Relaxed structures from a DFT study of the aqueous cleavage of the In-P bond of In(OH)2(H2O)-PH2 (a cluster model of InP) by HF; 1 further explicit water

They can include metastable forms and fragments. Learned potentials proposed many of the starting structures.

The reactants' complex (1 F, 9 H, 1 In, 4 O and 1 P atoms, singlet), relaxed in B3LYP-D4 in a continuum of water:
16
pbc="F F F"
O -0.392 -1.403 -1.412
In -0.61 0.49 -0.609
O 1.469 1.199 -0.976
O 0.135 -0.11 1.402
P -2.295 2.309 -0.827
F 2.43 0.906 1.257
O 0.129 -2.769 0.837
H -0.06 -2.422 -0.078
H 1.975 1.146 -0.065
H 1.084 0.258 1.474
H 0.215 -1.101 1.384
H -2.051 2.759 0.5
H -3.366 1.454 -0.449
H 1.508 2.123 -1.273
H 0.998 -3.194 0.778
H -1.167 -1.647 -1.941

The products' complex (1 F, 9 H, 1 In, 4 O and 1 P atoms, singlet), relaxed in B3LYP-D4 in a continuum of water:
16
pbc="F F F"
O 1.048 1.267 -0.717
In -0.4 -0.132 -1.107
O -2.088 -0.104 -2.272
O 0.912 -0.753 -2.922
P 0.652 0.454 3.033
F -0.061 -1.945 -0.21
O -1.686 0.572 0.665
H 0.835 1.729 0.108
H -2.456 0.005 0.841
H 0.638 -1.583 -3.348
H 1.851 -0.874 -2.701
H 1.504 -0.67 2.895
H 1.681 1.427 2.978
H -1.854 -0.352 -3.179
H 0.569 0.406 4.447
H -1.145 0.553 1.49

An intermediate (1 F, 9 H, 1 In, 4 O and 1 P atoms, singlet), relaxed in B3LYP-D4 in a continuum of water:
16
pbc="F F F"
O 0.721 0.747 -1.785
In -0.85 0.487 -0.45
O 0.173 -1.188 0.636
O 2.238 -1.34 -1.079
P -3.311 0.151 -0.665
F -0.277 1.884 0.999
O 0.741 0.254 2.852
H 0.391 0.784 -2.696
H 1.018 -1.372 0.138
H 1.795 -0.533 -1.468
H 3.095 -1.031 -0.749
H -3.492 1.419 -1.285
H -3.175 -0.543 -1.9
H 0.44 -0.844 1.532
H 0.136 0.136 3.601
H 0.357 0.991 2.318

An intermediate (1 F, 9 H, 1 In, 4 O and 1 P atoms, singlet), relaxed in B3LYP-D4 in a continuum of water:
16
pbc="F F F"
O 1.402 1.517 -1.006
In 0.204 -0.08 -0.498
O -0.26 -1.838 -1.464
O -1.064 0.322 1.275
P 2.104 -1.067 1.171
F -2.94 1.589 0.354
O -1.578 0.841 -1.611
H 0.917 2.093 -1.616
H 0.349 -2.54 -1.188
H -0.601 0.806 1.978
H -1.892 0.893 0.992
H 2.492 -0.258 2.256
H 3.349 -1.36 0.583
H -2.057 0.176 -2.132
H -2.234 1.186 -0.912
H 1.81 -2.281 1.818

An intermediate (1 F, 9 H, 1 In, 4 O and 1 P atoms, singlet), relaxed in B3LYP-D4 in a continuum of water:
16
pbc="F F F"
O 1.328 0.459 -0.687
In -0.545 0.378 0.237
O 0.099 -1.657 1.266
O 2.56 -1.702 0.187
P -2.875 -0.274 -0.412
F -0.065 1.232 2.052
O -0.844 2.664 -0.545
H 1.231 0.533 -1.649
H -0.43 -2.401 0.934
H 2.214 -0.847 -0.213
H 3.279 -1.44 0.782
H -2.713 0.179 -1.75
H -2.506 -1.614 -0.714
H 1.034 -1.835 0.968
H -0.118 3.247 -0.266
H -1.648 3.077 -0.19

An intermediate (1 F, 9 H, 1 In, 4 O and 1 P atoms, singlet), relaxed in B3LYP-D4 in a continuum of water:
16
pbc="F F F"
O -2.097 -1.059 -0.003
In -0.315 -0.143 0.489
O 1.189 0.531 -0.782
O -1.376 1.852 0.036
P 1.046 -2.379 1.276
F -0.128 0.547 2.419
O 0.061 2.505 -2.128
H -2.05 -2.005 0.202
H 0.624 1.771 -1.744
H -0.982 2.24 -0.795
H -2.323 1.735 -0.14
H 0.396 -3.24 2.182
H 1.448 -3.292 0.281
H 1.65 -0.216 -1.194
H 2.266 -2.159 1.945
H 0.592 3.312 -2.044

An intermediate (1 F, 9 H, 1 In, 4 O and 1 P atoms, singlet), relaxed in B3LYP-D4 in a continuum of water:
16
pbc="F F F"
O 0.027 -0.747 -1.971
In -0.081 -0.55 0.1
O 0.414 -0.143 2.081
O 1.756 0.907 -0.297
P -1.868 1.56 -0.073
F -1.607 -1.944 0.45
O 1.542 -2.249 0.195
H -0.779 -1.188 -2.278
H -0.338 -0.384 2.641
H 1.84 1.603 0.375
H 1.694 1.375 -1.145
H -1.335 2.821 -0.411
H -2.619 1.911 1.068
H 2.068 -2.322 -0.618
H -2.901 1.47 -1.029
H 2.187 -2.12 0.91

The reactants' complex (1 F, 9 H, 1 In, 4 O and 1 P atoms, singlet), relaxed in B3LYP-D4 in a continuum of water:
16
pbc="F F F"
O -0.864 -1.954 0.012
In -0.265 0.283 0.362
O 0.466 2.534 -0.042
O -1.934 0.929 -0.659
P 0.73 0.153 2.649
F 0.645 -2.469 -1.927
O 1.177 -0.155 -1.296
H -0.643 -2.503 0.782
H 0.258 2.848 -0.937
H -2.552 0.189 -0.761
H 1.425 2.654 0.052
H -0.213 -0.813 3.096
H -0.022 1.261 3.128
H -0.293 -2.297 -0.759
H 1.014 -1.115 -1.655
H 1.071 0.453 -2.045
